Calculated properties

| Compound | Symmetry | Case | Theory | Remark | Result |
|---|---|---|---|---|---|
| Mg8SiGe3O16 | Pm, No. 6 | - | HSE06 | doubtful: it includes the strain energy of another functional's geometry | energy relative to the composition-weighted average of Mg2SiO4 and Mg2GeO4 in their Pnma forms 2.469 meV/atom |
| LaSb | - | (110)-oriented slab, thickness: approx. 15 Å | WC | doubtful | mean density of states in a window of roughly ±0.2 eV centred on EF 0.470 states/eV per atom |
| cubic antiperovskite Na3TeH | - | - | GGA-PBEsol | - | calculated largest spacing between adjacent energy levels near the Fermi level 2.646 eV; calculated E_gap (HOMO-LUMO) 2.646 eV |
| ordered SnS1.5Se0.5 | P-1, No. 2 | - | HSE06+D3 | doubtful: differences from other cells or methods may come from unequal k-meshes, smearings or other settings | hole effective mass mh* harmonically averaged over directions 0.637 m0 |
| Ag2Zn5Al | I4/mmm, No. 139 | neutral silver vacancy, 32 atoms/cell | HSE12s | - | mean density of states in a window of roughly ±0.4 eV centred on EF 0.253 states/eV per atom |
| ordered Ge2.5Si2.5C | P1, No. 1 | neutral germanium vacancy (site 1 of 5), 48-atom cell, μi = μi(pure element) | GGA-PBEsol | - | formation enthalpy -0.48 eV |
| Cu4Al | P213, No. 198 | mercury at the aluminum position, 1 in every 8 substituted | r²SCAN+SOC | - | mean density of states in a window of roughly ±0.4 eV centred on EF 0.292 states/eV per atom |
| Sc2CoRh3Sn2 | Fmmm, No. 69 | - | r²SCAN | - | density 8.960 g/cm^3; mean nearest-neighbor separation 2.754 Å; lattice parameter along the a axis 6.994 Å; b lattice parameter 8.512 Å; c 8.654 Å; mean nearest-neighbour (NN) distance of cobalt for a coordination number of 8 2.768 Å |
| MgPdF4 | - | (010)-oriented slab, approximately 13 Å in thickness, {110}-oriented in the parent tetragonal frame, bromine in place of the outermost fluorine | SG4 | - | work function Φ 6.52 eV |
| GaAl5As3Sb3 | Cm, No. 8 | neutral gallium on the aluminum site (site 2 of 5), 24-atom cell, μi = μi(pure element) | MACE-MPA-0 (machine-learned potential) | - | formation enthalpy -0.02 eV |
| Si | P21/m | (010) surface, 3.8 Å film, hydrogen-capped | LDA | doubtful: it includes the strain energy of another functional's geometry | surface formation energy with respect to the bulk and H2 molecules 0.060 J/m^2 |
| Cu2HgSiSSe3 | Cm | (010) surface, 12.0 Å film | MS-PBEl | doubtful: it includes the strain energy of another functional's geometry | surface formation energy 0.28 J/m^2 |
| Hf5TaC6(010) surface | C2/m, No. 12 | 14.6 Å slab | HSEsol | - | mean density of states in a window of roughly ±0.2 eV centred on EF 0.192 states/eV per atom |
| CeTeCl(001) surface | P4/nmm, No. 129 | 8.1 Å slab | HSE06 | - | max. atomic spin moment ms 0.992 μ_B |
| AgAsO3 | R-3, No. 148 | lithium at the silver position, 1 in every 8 substituted | SevenNet-0 (machine-learned potential) | - | substitution energy E_sub -3.24 eV |
| CaPd2GaGe(100) surface | P4/nmm, No. 129 | 8.3 Å slab | mBEEF | doubtful: it includes the strain energy of another functional's geometry | surface formation energy 1.04 J/m^2 |
| CoPt2Ni | - | (100) film, about 9 Å thick ({110} on the underlying tetragonal axes), with Sn for the outermost Pt | HSE06 | - | calculated E_gap 0.00 eV |
| InSnBi | F-43m | (110) surface, 12.9 Å film | LDA | - | mean density of states in a window of roughly ±0.2 eV centred on EF 0.416 states/eV per atom |
| Cd3ZnSSe3 | Amm2 | neutral Cd vacancy (next to 1 S and 3 Se), 32-atom cell, from the pure elements | rev-vdW-DF2 | doubtful: it includes the strain energy of another functional's geometry | formation enthalpy 3.15 eV |
| Sc3RhNi2 | P4/mmm, No. 123 | - | r²SCAN | - | volume per atom 15.9 A^3/atom |
| Mg2LaInSi | I4mm, No. 107 | lead at the magnesium position, 1 in every 10 substituted | HSE06 | - | mean density of states in a window of roughly ±0.4 eV centred on EF 0.383 states/eV per atom |
| PtPd5Ag4(110) surface | P4/mmm, No. 123 | 7.9 Å slab | OFR2 | - | work function Φ 4.81 eV |
| Ag3Cu4 | I4/mmm, No. 139 | - | EAM (force field) | - | shear modulus (VRH average) 35.23 GPa; Young's modulus (Voigt–Reuss–Hill average) 96.78 GPa; C11 194.9 GPa; C12 85.24 GPa; C13 120.2 GPa; C33 127.0 GPa |
| AgInSnTe4 | I-4, No. 82 | - | r²SCAN | - | lattice parameter along the a axis 6.317 Å; c 12.36 Å |